## Pb4ZnS5 in I4
DFT-r2SCAN results
me*: 0.28 mₑ